DFT results

crystal; space group; case; theory; remark; result
the fcc Cu(111) / 4 atomic planes of rock-salt HfN(001) / fcc Cu(111) junction; -; listed from the bottom up, matched at 15:8:15 surface cells, strained by up to 1.8%, close-packed rows parallel, the two leads aligned; PBEsol; "the same calculation in r2SCAN missed its lab check; an idealized interface"; work of adhesion (between the HfN and the upper Cu) 1.92 J/m²
single Rh atom on freestanding 1H-MoS2 monolayer with two adjacent S vacancies in the top S layer; -; -; rev-vdW-DF2 on r2SCAN+rVV10 geometries; not checked against measurements; "barrier to pass through the sheet from where it lands (from above) 3.17 eV; barrier to pass through the sheet from where it lands (from below) 1.56 eV"
unimolecular decomposition of CF3CH=CHCF3 to CF3CHCHCF2 + F in the gas phase; -; parent molecule: (E)-1,1,1,4,4,4-hexafluoro-2-butene; B2GP-PLYP-D3(BJ)//ωB97X-D3(BJ); not checked against measurements; bond dissociation energy at 0 K 4.75 eV
the reaction SiClCH2CHCH2* → SiCH2CHCH2* + Cl* on Ni-terminated δ-Ni2Si(100) (axes b < a < c); -; -; RPBE//rev-vdW-DF2; not checked against measurements; reaction energy (each species adsorbed separately) -0.21 eV
MoN (molybdenum mononitride); Pnma; dissolved Al, chemical potentials bounded by the elemental phases or spontaneous vacancy formation, competing compounds not considered; optB86b-vdW on r2SCAN geometries; "the same calculation in r2SCAN missed its lab check; the perfect host can distort, which makes this less sure; this route is in doubt"; "equilibrium activation energy of diffusion by Mo vacancies, from its most stable site (Mo-rich) 3.62 eV; equilibrium activation energy of diffusion by Mo vacancies, from its most stable site (N-rich) 2.55 eV"
organosilica glass (SiCOH) with Si:CH3 = 3:2 (model composition Si27C18O45H54); -; reaction Si-CH3 + CH3OH → Si-OCH3 + CH4 of one molecule with one Si-CH3 bond, pre-reaction complex at one 1.83 Å Si–C bond chosen for a low-energy transition state, attacked Si bonded to 3 O and 1 C, leaving C bonded to 3 H and 1 Si at 111°, 111° and 111° to that bond; r2SCAN+rVV10; the glass is a bond-switching model; "distance from the attacked Si to the leaving C 1.83 Å; distance from the attacked Si to the molecule's O 4.34 Å; distance from the molecule's O to the transferred H 0.97 Å; distance from the leaving C to the transferred H 4.11 Å"
bare monoclinic WO3(001); -; etch step CH3Cl(g) → CH3 (on 1 O) + Cl (on 1 W) (CH3Cl breaking its C-Cl bond), 1.08 nm² cell; transition-state theory on ωB97M-V//r2SCAN+rVV10; not checked against measurements; "log10 of the rate of crossing the barrier in s⁻¹ (from the gas at 1 Torr, per free site, 25 °C) -21.3; log10 of the rate of crossing the barrier in s⁻¹ (from the gas at 1 Torr, per free site, 250 °C) -11.7; log10 of the rate of crossing the barrier in s⁻¹ (from the gas at 1 Torr, per free site, 600 °C) -6.4; log10 of the rate constant of crossing the barrier in s⁻¹ (from the adsorbed state, 25 °C) -21.0; log10 of the rate constant of crossing the barrier in s⁻¹ (from the adsorbed state, 250 °C) -6.8; log10 of the rate constant of crossing the barrier in s⁻¹ (from the adsorbed state, 600 °C) 0.7"
MoO2Br2···Si(OH)(OSiH3)3 reactant complex on the gas-phase pathway to MoO2(OH)Br + SiBr(OSiH3)3; -; "singlet; second reactant: a molecular model of a lone silanol; surface modeled: silica"; ωB97X-D3(BJ); -; "Si-Br distance (bond that the reaction forms) 3.52 Å; Si-Br Mayer bond order (bond that the reaction forms) 0.00"
Mg-Ti co-doped wurtzite AlN with 4.17% Mg and 4.17% Ti on the cation sites; -; 0 GPa, Al44Mg2Ti2N48 quasirandom supercell, single configuration; PBEsol; -; "static permittivity perpendicular to c (at fixed strain) 8.64; static permittivity along c (at fixed strain) 10.51"
gas-phase dissociative electron attachment e⁻ + ZnCpMe → ZnCp⁻ + CH3; -; -; B2GP-PLYP-D3(BJ)//ωB97X-D3(BJ); not checked against measurements; thermochemical threshold energy at 0 K 1.10 eV
O interstitial in an electrode/dielectric/electrode stack of amorphous HfO2 between Ti3AlC(001); -; at interface 2, 1.8 Å away from the last atomic plane of the electrode, 7.2×10¹³ cm⁻²; HSE06; "one site in one model; run without spin; not checked against measurements"; formation energy at the electrode's Fermi level (against O2 molecules) -5.28 eV
self-trapped holes (peroxide, charge state +2) in amorphous In-Zn-O (In:Zn = 2:1); -; charge +2, as a peroxide ion, with O bonded to Zn at 1.99 Å, Zn at 2.03 Å, Zn at 2.07 Å, and O bonded to In at 2.25 Å; r2SCAN; "a learned potential made the glass; the holes would rather be in the valence band"; "O-O bond length 1.511 Å; highest harmonic wavenumber of the defect's atoms, with the host held 794 cm-1; mean Bader charge of that O -0.70 e"
Pca2₁ Hf0.5Zr0.5O2 with 6.25% La on cation sites, compensated by vacancies on 1.56% of O sites; -; lattice-matched to the polar phase's (001) plane under -3% biaxial strain, own minimum-energy orientation, cation disorder from a single Hf15Zr15La2O63 SQS; r2SCAN+rVV10; -; "mean Bader charge of La 2.13 e; mean Bader charge of Hf 2.72 e; mean Bader charge of Zr 2.68 e; mean Bader charge of O -1.35 e"
TiN (100), bare; -; "reaction MoO2Cl2 → MoO2Cl* + Cl* at a full inhibitor layer of hexafluoroacetylacetone (enol) (bound by Hhfac → C5HO2F6* + ½ H2; 2.8 per nm²), in-plane cell area 1.78 nm²"; r2SCAN+rVV10; not checked against measurements; reaction energy (from the separated reactants to the adsorbed products) 0.07 eV
amorphous In-Ga-Zn-O (In:Ga:Zn = 2:1:2); -; "In atom (bonded to 5 O; 2.89 Å from the defect) at an O vacancy holding one H (charge +1; as H on metal; the missing O was bonded to 1 In, 1 Ga and 2 Zn; nearest metals Zn at 2.0 Å, Zn at 2.0 Å, Ga at 2.2 Å, In at 2.9 Å and Zn at 3.1 Å)"; r2SCAN; "not checked against measurements; a learned potential made the glass; includes a lasting rearrangement of the glass; without the cell's charged background, about 0.2 eV higher per unit of positive charge; with the core hole its sign may differ"; "initial-state In 1s binding-energy shift (relative to its element's mean in the defect-free film) 0.17 eV; initial-state In 1s binding-energy shift (relative to the same atom without the defect) -0.05 eV"
gas-phase dissociation GaMeCl2⁺ → GaMeCl⁺ + Cl; -; -; ωB97M-V//ωB97X-D3(BJ); not checked against measurements; dissociation energy at 0 K 1.02 eV
AlN (aluminium nitride); -; N-site Si, total magnetic moment 1 μB for q = +4 and 2 μB for q = +3; HISS; "it has rearranged away from the named sites; one charge is never the lowest (negative U); an unsure charge correction; such values missed their lab check"; "vertical emission energy if radiative (electron capture at charge +4) 2.89 eV; vertical photoionization energy (electron release from charge +3) 6.52 eV; vertical emission energy if radiative (hole capture at charge +3) 0.10 eV; vertical photoionization energy (hole release from charge +4) 3.72 eV"
amorphous In-Ga-Zn-O (In:Ga:Zn = 1:2:1); -; "Ga atom (neighbours O at 1.84, 1.87 and 1.91 Å; nearest metal Ga at 3.04 Å; 1.8 Å from the defect) with the most spin in its sphere at an O vacancy (charge +1; the missing O was bonded to 1 In, 2 Ga and 1 Zn; nearest metals Ga at 1.8 Å, In at 1.9 Å, Ga at 2.5 Å, Zn at 2.6 Å and Ga at 3.8 Å)"; LAK on r2SCAN geometries; "a learned potential made the glass; this form is never the stable one in HSE06"; "net s spin on the atom (in its PAW sphere) 0.080 electrons; net p spin on the atom (in its PAW sphere) 0.085 electrons; net d spin on the atom (in its PAW sphere) 0.006 electrons"
one added water molecule (whole or as two hydroxyls) in amorphous In-Ga-Zn oxide (In:Ga:Zn = 1:3:6); -; -; HISS; "a learned potential made the glass; not checked against measurements, and a related check on crystals missed"; standard deviation over sites beside voids of the energy as two hydroxyls less that as the whole molecule 0.36 eV
amorphous In-Ga-Zn oxide (In:Ga:Zn = 4:2:3); -; "O atom (bonded to 2 In and 2 Ga; 3.36 Å from the defect) at interstitial H (charge +1; as a hydroxyl; nearest metals Zn at 2.3 Å, Zn at 2.4 Å, In at 2.7 Å, In at 2.8 Å and Ga at 2.9 Å)"; LAK on r2SCAN geometries; "such values missed their lab check; a learned potential made the glass; the structure isn't a minimum in HSE06; includes a lasting rearrangement of the glass"; quadrupole coupling C_Q of ¹⁷O 3.11 MHz
wurtzite MgO with 5 Be for Mg in 16 formula units; -; lowest arrangement found, stress-free; LDA; "not checked against measurements; the rock-salt cell is probably only metastable; the wurtzite cell's phonons weren't tested"; energy relative to the rock-salt phase -53.0 meV per formula unit
gaseous BMe2(AsH3); -; name: (arsine)dimethylboron; B2GP-PLYP-D3(BJ)//ωB97X-D3(BJ); "not checked against measurements; the neutral has a lower form"; "vertical ionization energy 5.77 eV; adiabatic ionization energy 5.29 eV; adiabatic electron affinity (the anion is rearranged) 3.40 eV"
low-density amorphous InGaZnO4 (5.53 g/cm³); -; Zn atom (bonded to 5 O at 1.93 to 2.45 Å), defect-free, melt-quenched sample 5; LAK on r2SCAN geometries; "such values missed their lab check; a learned potential made the glass"; quadrupole coupling C_Q of ⁶⁷Zn -32.7 MHz
clean Cu(111) surface; -; C atom (bonded to F, and to 3 Cu of the surface) of intact adsorbed CF, surface concentration Γ = 1.14 nm⁻²; PBEsol ΔSCF on r2SCAN+rVV10 geometries; its lab check passed, but had no case like this; core-level C 1s binding energy (from the Fermi level, calibrated to one measured line) 284.90 eV
gas-phase MoCl3 fragmenting into MoCl2 and atomic chlorine; -; -; ωB97M-V//ωB97X-D3(BJ); not checked against measurements; bond dissociation energy at 0 K 3.93 eV
amorphous In-Ga-Zn-O (In:Ga:Zn = 1:3:2); -; "O atom (neighbours Ga at 1.90 Å (which has 3 O), Ga at 1.93 Å (4 O), Zn at 2.11 Å (4 O), Ga at 2.21 Å (5 O); 2.8 Å from the defect) at an O vacancy (charge +1; the missing O was bonded to 1 Ga and 3 Zn; nearest metals Zn at 1.4 Å, Ga at 1.6 Å, Ga at 3.2 Å, Zn at 3.2 Å and Ga at 3.6 Å)"; HSE06 on r2SCAN geometries; "not checked against measurements; a learned potential made the glass; this form is never the stable one in HSE06"; "isotropic ¹⁷O hyperfine coupling -36.7 MHz; principal ¹⁷O hyperfine value (smallest in size) -26.8 MHz; principal ¹⁷O hyperfine value (middle in size) -26.9 MHz; principal ¹⁷O hyperfine value (largest in size) -56.3 MHz"
gas-phase ion-pair formation e⁻ + TiCp2Me2 → TiCpMe2⁺ + Cp⁻ + e⁻; -; -; r2SCAN-D4//ωB97X-D3(BJ); not checked against measurements; thermochemical threshold energy at 0 K 7.96 eV
β-Si3N4(0001) with 6.0 Cl and 6.0 NH per nm² and adsorbed H2O; -; non-dissociative adsorption, θ = 0.67 nm⁻²; RPA@PBEsol//r2SCAN+rVV10; "not checked against measurements; at best metastable, as a reacted form is lower in r2SCAN+rVV10"; adsorption energy (negative if bound) -0.11 eV
NH* on Al/Ni-terminated NiAl(110); -; slab cell with a surface area of 0.94 nm²; r2SCAN+rVV10//rev-vdW-DF2; "not checked against measurements; the surface itself rearranges"; "mean formation energy per adsorbate (10.7 per nm², against NH3(g) and H2(g)) -0.28 eV; mean formation energy per adsorbate (12.8 per nm², against NH3(g) and H2(g)) -0.17 eV"
free-standing (112) slab of tetragonal (P42/nmc) ZrO2 with 8 cation layers; -; Miller indices referred to a 3.6 × 3.6 × 5.2 Å cell, 3 NH3 adsorbed per 37 Å² surface cell on each side; LDA on r2SCAN+rVV10 geometries; "not checked against measurements; it may have no barrier to the lower form; only metastable"; "surface energy (mean of both faces, relative to the crystal and free NH3 at 0 K) 0.10 J/m2; energy relative to the bulk monoclinic (P21/c) phase and free NH3 at 0 K 82.6 meV per cation; energy change from the bare film (per NH3 taken up, negative if favorable) -1.309 eV"
VN (vanadium(III) nitride); P-6m2; vanadium-site Co, chemical potentials bounded by the elemental phases or spontaneous vacancy formation, competing compounds not considered; r2SCAN; not checked against measurements; "solution energy (V-rich, Co from bulk Co) 3.53 eV; solution energy (N-rich, Co from bulk Co) 0.83 eV"
amorphous HfO2 with 6.7 OH per nm²; -; "HfI4 adsorbed on a full inhibitor layer of aniline (bound by aniline + OH* → C6H6N* + H2O; 4.2 per nm²), 1.19 nm² cell"; transition-state theory on optB88-vdW//r2SCAN+rVV10; "not checked against measurements; one patch of a glass that a learned potential made; with estimated vibrations"; "log10 of the rate constant of molecular desorption in s⁻¹ (150 °C) 10.4; log10 of the rate constant of molecular desorption in s⁻¹ (250 °C) 11.8; log10 of the rate constant of molecular desorption in s⁻¹ (350 °C) 12.8"